First-principles data

Al5IrNi3Pt (space group P4mm) was studied in DFT-LDA (remark: doubtful: it includes the strain energy of another functional's geometry), where its formation energy equals -0.78 eV/atom.
Within DFT (PBEsol), Co4Ni3 (space group I4/mmm) is found to have a formation energy of 0.13 eV/atom.
Within hybrid DFT (HSE06), FeHfSb (space group P6_3mc) (remark: doubtful: it includes the strain energy of another functional's geometry) is found to have a formation energy of -0.25 eV/atom.
Ag2AlPd4Zn (space group P4/mmm) was studied in DFT (r2SCAN), where its formation energy equals -0.51 eV/atom.
Within SevenNet-l3i5 (machine-learned potential), AgCu7O4 (space group C2/m) is found to have a formation energy of -0.40 eV/atom.
Within DFT (PBEsol), CrHfNi6 (space group Pmm2) is found to have a formation energy of -0.23 eV/atom.
MnCu2Ga (space group Fm-3m) (started as I4/mmm) was studied in DFT (PBEsol), where its formation energy equals -0.03 eV/atom.
Within DFT (r2SCAN), NbNi4Ru2Si10W (space group C2) is found to have a formation energy of -0.31 eV/atom.
Al2CrNi (space group P4/mmm) was studied in DFT (PBEsol), where its formation energy equals -0.30 eV/atom.
Within rev-vdW-DF2, S2Se4Te4Zr5 (space group P3m1) is found to have a formation energy of -1.24 eV/atom.
CuTiS3 (space group P21/m) was studied in r2SCAN+rVV10, where its formation energy equals -0.88 eV/atom.
Co2FeRh (space group Pmm2) was studied in PET-OMat-S (machine-learned potential) (remark: not the ground state), where its formation energy equals 0.04 eV/atom.